Computed values

We ran PET-OMAD-S (machine-learned potential) on hexagonal Mo₂W₅C₇ (P-6m2, No. 187) and found that its elastic modulus C44 is 251.1 GPa and its Poisson's ratio (Voigt–Reuss–Hill average) is 0.222. We ran HSE06 hybrid DFT on the (100) surface of MgLaPd2Al (P4/nmm) (12.8 Å film) and found that its calculated energy band gap is 0.00 eV. When monoclinic AlCu₂Ba (C2/m, No. 12) is calculated with PET-OMat-S (machine-learned potential), the Voigt–Reuss–Hill shear modulus is 19.41 GPa, the Hill-averaged Young's modulus is 51.00 GPa, the Poisson's ratio (Voigt–Reuss–Hill average) is 0.314, the isotropic aggregate VP is 3.700 km/s, the S-wave velocity of the polycrystalline material is 1.926 km/s and the Debye characteristic temperature from elastic data is 225.2 K. We ran HSEsol on trigonal In₄Ag₂Au₃ (P3m1, No. 156) and found that its calculated energy band gap is 0.00 eV. When the (110) facet of cubic AlCuIrTi (F-43m, No. 216) (slab thickness = 10.7 Å) is calculated with HISS+SOC, the density of states N(E) averaged over approximately EF ± 0.2 eV is 0.436 states/eV per atom. When cubic Ru₂TaHf (Fm-3m, No. 225) is calculated with PBEsol+DMFT, the largest screened d-shell local moment in the paramagnetic phase is 0.140 μ_B, the max. instantaneous d moment is 1.486 μ_B and the quasiparticle mass renormalization is 1.125. When a neutral interstitial H atom in monoclinic V₂O₅ (Cc, No. 9) (28-atom supercell, V-rich conditions) is calculated with WC (remark: doubtful: it includes the strain energy of another functional's geometry), the E_form is -0.77 eV. We ran r2SCAN meta-GGA on Mn substituting for Ru in tetragonal Rh₂RuZr₃ (P4/mmm, No. 123) (1 out of 4) and found that its substitution energy is 1.28 eV. We ran r2SCAN meta-GGA on orthorhombic ordered Mg₀.₇₅Cd₀.₂₅Pt (Fmmm, No. 69) and found that its calculated energy band gap is 0.00 eV. We ran DFT (PBEsol) on Sc substituting for Ti in monoclinic ordered Zr₀.₂Ti₀.₈ (C2/m, No. 12) (1 out of 24) and found that its substitution energy is 0.22 eV. When Zr substituting for Hf (3-fold site) in rhombohedral Hf₈CN₄ (R-3m, No. 166) (1 out of 32) is calculated with DFT (PBEsol), the density of states N(E) averaged over approximately EF ± 0.4 eV is 0.425 states/eV per atom. When the (100) facet of tetragonal Pb₂OF₂ (P4₂/nmc, No. 137) (slab thickness = 16.3 Å) is calculated with HSE06 hybrid DFT, the electron affinity (EA) is 2.86 eV. When trigonal Al₃Ru₆Ta₂Ti (P-3m1, No. 164) is calculated with DFT (PBEsol), the elastic modulus C33 is 407.8 GPa, the elastic modulus C44 is 120.5 GPa and the Poisson's ratio (Voigt–Reuss–Hill average) is 0.292. We ran OFR2 on Ir substituting for Co in fluorite-type CoSi₂ (1 out of 8) (remark: doubtful: it includes the strain energy of another functional's geometry) and found that its substitution energy is 0.15 eV. We ran HSE06 hybrid DFT on tetragonal Pd₄Te (P-42₁c, No. 114) and found that its ΔEf is -0.40 eV/atom. We ran r2SCAN meta-GGA on a film, in (111) orientation, of MnCs₂Br₆ (≈12-Å-thick layer with the outermost Cs substituted by K, indices in the ordered crystal's lattice basis) and found that its calculated energy band gap is 0.77 eV. When a neutral Pd-on-In antisite (site 2 of 2) in tetragonal In₃PdPt₁₂ (P4/mmm, No. 123) (supercell size: 32 atoms) is calculated with DFT (PBEsol), the density of states N(E) averaged over approximately EF ± 0.4 eV is 0.925 states/eV per atom. We ran HISS on the (110) facet of tetragonal FeMn₄Ta₅ (P4/mmm, No. 123) (slab thickness = 4.3 Å) and found that its density of states N(E) averaged over approximately EF ± 0.2 eV is 0.423 states/eV per atom and its highest spin magnetic moment among all atomic sites is 3.488 μ_B. We ran HSE06 hybrid DFT on Nb substituting for Zr (site 1 of 2) in tetragonal ordered Hf₀.₂₅Zr₀.₅Ti₀.₂₅N (P4mm, No. 99) (1 out of 8) and found that its substitution energy is 1.34 eV. We ran r2SCAN meta-GGA on the (100) surface of CaTaNO2 (I4/mcm) (8.1 Å film) and found that its ionisation energy is 5.21 eV. We ran DFT (PBEsol) on Ni substituting for Cu in sulvanite-type VCu₃Se₄ (1 out of 12) and found that its substitution energy is 0.24 eV. When monoclinic ScAsS₃ (P2₁/m, No. 11) is calculated with r2SCAN+D3(BJ), the bulk modulus B0 is 37 GPa. When tetragonal In₂Mg₂Co (P4/mmm, No. 123) is calculated with r2SCAN meta-GGA (remark: doubtful: the cell and its end members may not have kept one structure), the ΔE_mix vs. Pm-3m CoIn₄ and Pm-3m CoMg₄ is -70.47 meV/atom. We ran DFT (PBEsol) on a neutral interstitial B atom in tetragonal AgPd₂Sc₂ (P4/mbm, No. 127) (supercell size: 30 atoms) and found that its density of states N(E) averaged over approximately EF ± 0.4 eV is 0.615 states/eV per atom. We ran DFT-LDA on tetragonal Ga₆RhSr (P4/mmm, No. 123) and found that its density of states N(E) averaged over approximately EF ± 0.4 eV is 0.348 states/eV per atom. We ran HSE06 hybrid DFT on the (100) facet of tetragonal NiIrSr₂O₆ (I4/m, No. 87) (slab thickness = 5.5 Å) (remark: doubtful: it includes the strain energy of another functional's geometry) and found that its specific surface energy is 1.32 J/m². We ran DFT (PBEsol) on the (0001) facet of ilmenite TiCoO₃ (slab thickness = 4.6 Å) and found that its magnetic moment per atom is 0.60 μB per atom. When hexagonal AlAuTi (P-6m2, No. 187) is calculated with r2SCAN meta-GGA, the lattice parameter a is 4.369 Å, the lattice parameter c is 2.994 Å, the volumetric mass density is 9.120 g/cm3, the avg. NN distance rNN is 2.659 Å and the shortest interatomic contact is 2.523 Å. When tetragonal VCs₂OF₅ (I4mm, No. 107) is calculated with PET-OMAD-S (machine-learned potential) (remark: without LO-TO splitting), the highest phonon wavenumber at q = 0 (without LO–TO splitting) is 934 1/cm. We ran PET-OMAD-S+D3(BJ) (machine-learned potential) on orthorhombic Ga₃NPAs (Imm2, No. 44) and found that its ΔEf is -0.24 eV/atom. We ran DFT (PBEsol) on the (10-10) facet of hexagonal In₅NiY₃ (P-62m, No. 189) (slab thickness = 19.1 Å) and found that its specific surface energy is 1.06 J/m². When a neutral Sn-on-La antisite (next to 1 P, 2 Sn and 3 Te) in La4SnPTe2 (P2/m) (32-atom cell) is calculated with r2SCAN meta-GGA, the density of states N(E) averaged over approximately EF ± 0.4 eV is 0.313 states/eV per atom.